At the r²SCANh level, Mg15CuS16 in I4/mmm, #139 shows a net magnetization of 0.00 μ_B/atom.
At the the study of a molecule's splitting in DFT (RPBE, on a path from the gas that only a learned potential relaxed) level, the (110) surface of Y12Ni6Cd in Im-3 (remark: on (110)) shows an E_a(H2O(g) dissociative adsorption, RPBE) of 0.00 eV.
According to PBEsol, CrGe2 in P6222, #180 has a shear elastic modulus of 109 GPa and a Young's modulus E of 268 GPa.
At the r2SCAN level, the (10-11) surface of Al3LuC3 in P63/mmc, #194 (remark: may be polar) shows a surface formation energy of 2.22 J/m2.
At the the study of a defect (r²SCAN+rVV10, against HSE06's band edges, with one trapped carrier's self-interaction removed) level, As at the Se position in ZnErRbSe3 in Cmcm, #63 shows an energy of formation of the defect with the Fermi energy at the gap centre, in the growth limit that favours it of 0.36 eV.
According to r²SCAN+rVV10, the (10-10) surface of NiAs-type RhTe has a WF of 4.79 eV.
According to PBEsol, FeSrNaF6 in P212121, #19 (remark: the magnetic order is undecided) has a net magnetization of 0.28 μ_B/atom.
According to r2SCAN, Sc3Dy2S6 in C2/m, #12 has a formation energy per atom of -2.28 eV per atom.
At the DD-r²SCANH with spin-orbit coupling level, InZn3CuS5 in P1, #1 shows a calculated electronic band gap of 2.46 eV.
According to PBEsol, the (100) surface of Cu2BaO2 in I41/amd, #141 has an E_vac − E_VBM of 3.52 eV.
At the r2SCAN level, Co2AsTe2 in P63/mmc, #194 shows a formation energy per atom of -0.15 eV per atom.
According to PBEsol, the (2-1-13) surface of Zr4O in R-3, #148 has a WF of 3.68 eV.
At the r²SCAN+rVV10 level, Cd4TeSe2S in I-42m, #121 shows a formation energy per atom of -0.68 eV per atom.
According to r2SCAN, CuMg2Sc in Cmcm, #63 has a bulk modulus B of 60 GPa.
At the r2SCAN level, the (10-10) surface of CaSn3O4 in P-62c (remark: perhaps lowered by a distortion) shows a surface formation energy of 0.65 J/m2.
At the HSE06, as a correction to r²SCAN+rVV10 level, the (11-20) surface of Cd2SeS in P3m1 shows an ionization energy (HSE06) of 6.25 eV and a HSE06 electron affinity of the most stable surface of 4.46 eV.
According to r2SCAN, Ti2Sc2O7 in C2/m, #12 has a shear elastic modulus of 52 GPa and a Young's modulus E of 139 GPa.
At the a search for surface states (r²SCAN+rVV10) level, AlInSb2 in P-4m2, #115 (remark: may differ on a face or cut of like energy) shows a calculated in-gap extent of unoccupied surface states below the bulk CBM of 0.23 eV, a calculated extent of occupied surface states into the band gap of 0.00 eV and a calculated combined extension of occupied and unoccupied surface states into the gap of 0.23 eV.
According to r2SCAN, Sn15Zn16RuAs24N8 in P1, #1 has a bulk modulus B of 76 GPa.
At the r2SCAN level, perovskite ScYO3 shows a hole self-trapping energy of 0.468 eV and an ε_STH − ε_VBM of 1.83 eV.
According to r2SCAN, HfAsSe in Immm, #71 has a formation energy per atom of -1.20 eV per atom.
At the r²SCAN+rVV10 level, rocksalt SrTe in Fm-3m, #225 shows a net magnetization of 0.00 μ_B/atom.
At the HSE06 (on a learned potential's structures, which DFT didn't relax again where its forces were small, with any size correction from that potential's own relaxations, and in HSE06's lattice) level, ZrMnO3 in R-3, #148 (ion: Cu, by: interstitial, directions: 1) shows a lowest barrier to long-range interstitial Cu migration with the HSE06 hybrid functional of 0.543 eV.
At the r2SCAN level, AlCu in P4/nmm, #129 shows a mass per unit volume of 5.67 g cm⁻³, a cohesive energy (E_coh) of 3.89 eV per atom and a N(E_F) of 0.222 per eV per atom. In experiments on AlCu (η, C2/m), the density is 5.31 g/cm³.
According to r2SCAN, Ca5TiSn4B10O30 in P-1, #2 has a net magnetization of 0.00 μ_B/atom.
According to r²SCAN+rVV10, CoPb15S48 in Cm, #8 has a max. atomic moment of 2.35 Bohr magnetons, a μ_0M_s of 0.00 T and a FM stabilisation energy against the most favourable competing order of -1 meV per magnetic atom.
According to r2SCAN, IrCu2O6 in Pnnm, #58 has a mean atomic volume of 10.4 Å3/atom.
According to r2SCAN, NdZnGa in P63mc has a mean atomic volume of 21.7 Å3/atom.
According to TASK, AlCu2BO4 in I-4, #82 has a calculated TASK lowest direct band gap minus fundamental band gap of 0.11 eV.
At the r2SCAN level, the (102) surface of In7BiAg16B8S32 in I-4, #82 shows a surface formation energy of 0.36 J/m2.
At the r2SCAN level, the (310) surface of BeCd3Te4 in P-43m, #215 (remark: perhaps lowered by a distortion) shows a surface formation energy of 0.37 J/m2.
At the the study of a defect (r²SCAN, against HSE06's band edges) level, interstitial Zn in InGa2AlO6 in C2/c shows an energy of formation of the defect with the Fermi energy at the gap centre, in the growth limit that favours it of 1.00 eV and an interstitial formation energy at mid-gap (elemental reference) of 0.35 eV.